First-principles data

1. Cd3HgSe4 [P-43m, #215], temperature: 300: GGA-PBEsol share of the heat-carrying phonons' scattering that is by four-phonon collisions at 300 K by the Boltzmann equation in PBEsol 43.5 %, free path beyond which half of the heat is carried at 300 K by the Boltzmann equation in PBEsol 31.6 nm
2. ZnHgSe2 [Pna21, #33], temperature: 300: GGA-PBEsol share of the heat-carrying phonons' scattering that is by four-phonon collisions at 300 K by the Boltzmann equation in PBEsol 27.0 %, free path beyond which half of the heat is carried at 300 K by the Boltzmann equation in PBEsol 77.2 nm